Computed values

* cubic MgPt (space group Pm-3m, No. 221): r²SCAN magnetic moment per atom 0.00 μB per atom
* tetragonal CsY₃₆N₃₆ (space group P4/mmm, No. 123): r2SCAN+rVV10 magnetic moment per atom 0.00 μB per atom
* Ca3Al2As2P2 (space group C2/c), carriers: holes: HSE06 smallest eigenvalue of the HSE06 hole effective mass tensor 0.20 m_0, m_h* in the heaviest direction (HSE06) 0.83 m_0, assured HSE06 hole DOS effective mass 0.43 m_0, hole Fermi surface complexity factor (HSE06) 1.2, assured hole complexity factor calculated with the HSE06 hybrid functional 1.2, smallest HSE06 direct gap between the top two valence bands near the band edge 0.35 eV
* Na3Al3Sb4 (space group I-43d): r²SCAN E_form -0.26 eV per atom
* orthorhombic BaCaSiO₄ (space group Pnma, No. 62), (011) face: r²SCAN surface energy per unit area 0.79 J/m^2
* LiGdAg8Cd2Sn4Se8S8 (space group C2): r2SCAN+rVV10 (remark: the magnetic order is undecided) magnetic moment per atom 0.22 μB per atom
* cubic CaMgGe₃ (space group Pm-3n, No. 223): r²SCAN E_form -0.19 eV per atom
* rhombohedral MgNi₇Ge₄O₁₆ (space group R-3m, No. 166): HSE06 crystal density 5.85 g/cm^3, energy relative to competing phases -1 meV/atom
* triclinic SrCaPrSbO₆ (space group P-1, No. 2): r²SCAN (remark: 4f moments left out) magnetic moment per atom 0.00 μB per atom
* orthorhombic (NO₂)₈(PBrF₅)(PF₆)₇ (space group Amm2, No. 38): HSE06+D3 magnetic moment per atom 0.00 μB per atom
* tetragonal Zn₂Al (space group I4/mmm, No. 139): r²SCAN volume 14.9 Å³/atom
* Ni3O4 (space group Cmmm), (201) surface, on: anion: r2SCAN+U anion-site hydrogen adsorption energy ΔE_ads -2.04 eV